Au2Ga5, thin film exposing the (001) face, thickness ≈ 10 Å, indices referred to the ordered cell, Cu substituted for the outermost Au by HISS => workfunction 4.31 eV
hexagonal Au9Ga2Bi in P6/mmm by r2SCAN+D3(BJ)-ATM => near-Fermi-level density of states (DOS, window half-width ≈ 0.4 eV) 0.280 states/eV per atom
triclinic Cu2ZnGeS2Te2 in P1 by hybrid DFT (HSE06) => theoretical energy band gap 1.07 eV
hexagonal Sc2HfB6 in P6/mmm, (10-10) slab, film thickness 4.7 Å by hybrid DFT (HSE06) (remark: doubtful) => workfunction 4.17 eV
tetragonal La2Ni3GaGe4 in P-4m2, neutral Ge_i, 30-atom cell, chemical potentials of the pure elements by PET-OMat-S (machine-learned potential) => formation energy 2.31 eV
tetragonal Sc4CoAl3 in P4/mmm, Ir_Co, 1 of 4 replaced by optPBE-vdW => near-Fermi-level density of states (DOS, window half-width ≈ 0.4 eV) 0.510 states/eV per atom, spin polarisation in the vicinity of the Fermi level 5.83 %, net μ_spin per cell 2.384 Bohr magnetons, maximum local spin moment 1.032 Bohr magnetons
Y3Cu4Zn2 in C2/m by hybrid DFT (HSE06) (remark: doubtful: it includes the strain energy of another functional's geometry) => heat of formation -0.28 eV atom⁻¹
tetragonal Pd4Pt5 in I4/mmm by EAM (force field) => C44 84.49 GPa, highest phonon frequency at q = 0 for the cell used in the calculation 194.8 1/cm, Poisson's ratio νH in the Hill approximation 0.390, aggregate compressional wave velocity VP 4.509 km s⁻¹, transverse elastic wave velocity in the polycrystal 1.916 km s⁻¹, ΘD (elastic) 262.7 K
tetragonal ZrNi5Al4 in P4/mmm, (110) slab, film thickness 8.2 Å by DFT (LDA) => near-Fermi-level density of states (DOS, window half-width ≈ 0.2 eV) 0.676 states/eV per atom
tetragonal Rb3MgH5 in I4/mcm, Zn_Mg, 1 of 4 replaced by hybrid DFT (HSE06) => theoretical maximum gap around the Fermi energy 4.095 eV, theoretical energy of the lowest unoccupied state relative to the highest occupied state 4.095 eV
orthorhombic Cu4Sn3Bi in Pmm2, Sb_Sn (site 3 of 3), 16.7% Sb substitution by DFT (r2SCAN) => near-Fermi-level density of states (DOS, window half-width ≈ 0.4 eV) 0.342 states/eV per atom
rhombohedral V3Mo3Si2 in R32, (10-10) slab, film thickness 5.8 Å by hybrid DFT (HSE06) => workfunction 4.16 eV
monoclinic SrAgAuSnS4 in C2 by hybrid DFT (HSE06) => theoretical energy band gap 1.60 eV
tetragonal Cs2AgPbCl6 in I4/m by r2SCAN+rVV10 => near-Fermi-level density of states (DOS, window half-width ≈ 0.4 eV) 0.158 states/eV per atom
Ca3AsClBr2 in P4/mmm, Sb substituting for As, 1 in 4 by SCAN+rVV10 (remark: doubtful: it includes the strain energy of another functional's geometry) => ΔE_sub 0.95 eV
tetragonal Ti4NbRu5 in P4/mmm, (110) slab, film thickness 8.7 Å by r2SCAN+SOC => workfunction 4.54 eV
Sc3NO3 in P21/m, (010) surface, 4.7 Å film by HLE16 => CBM depth below vacuum 4.13 eV
monoclinic TaSi7C8 in Cm, neutral Ta_Si (site 7 of 7), periodic cell with 32 atoms by WC => near-Fermi-level density of states (DOS, window half-width ≈ 0.4 eV) 0.237 states/eV per atom
tetragonal RbNa2NiO2 in I4/mmm, (100) slab, film thickness 6.9 Å by DFT (r2SCAN) => magnetic moment per atom 0.17 μB per atom
monoclinic ordered Cd0.25Hg0.25Zn0.5Se0.875S0.125 in Pm by hybrid DFT (HSE06) (remark: doubtful: it includes the strain energy of another functional's geometry) => mixing energy relative to CdHgZn2S4 and CdHgZn2Se4 in the R3m structure -4.173 meV per atom
tetragonal SrMg6Ga2 in P4/mmm, neutral V_Mg (site 3 of 3), 36-atom cell, chemical potentials of the pure elements by BEEF-vdW (remark: doubtful: it includes the strain energy of another functional's geometry) => formation energy 1.11 eV
tetragonal MgAg2SnS4 in P-42m, Pb_Ag, 1 of 8 replaced by DFT (r2SCAN) => ΔE_sub 0.65 eV
tetragonal BaYIn2 in P4/mmm, (110) slab, film thickness 5.5 Å by DFT (r2SCAN) => mean nearest-neighbour (NN) spacing 3.349 angstrom, slab thickness between the outermost nuclei 3.595 angstrom, smallest interatomic separation 3.217 angstrom
tetragonal MoFe3Ir12 in P4/mmm by AM05 (remark: not the ground state) => near-Fermi-level density of states (DOS, window half-width ≈ 0.4 eV) 1.085 states/eV per atom, spin polarisation in the vicinity of the Fermi level 11.10 %, maximum local spin moment 2.628 Bohr magnetons